Calculated properties

Calculations on an extra Mo atom in amorphous TiSi2O6 (charge 0, mean over cells' lowest sites) with DFT (r2SCAN) (remark: this method missed its lab check; a learned potential made the glass; charge or spin leaves the guest in some cells; an electronic state is unsure) yield a distance from Mo to its nearest atom of 2.00 Å.
With DFT (r2SCAN), we obtain for an extra Mo atom in amorphous Ta3N5 (charge +6, mean over cells' lowest sites) (remark: this method missed its lab check; a learned potential made the glass) a distance from Mo to its nearest atom of 1.83 Å.
With DFT (r2SCAN), we obtain for an extra Mo atom in amorphous SiOₓ with x = 1.75 (charge +2, mean over cells' lowest sites) (remark: this method missed its lab check; the glass is a bond-switching model) a distance from Mo to its nearest atom of 2.15 Å.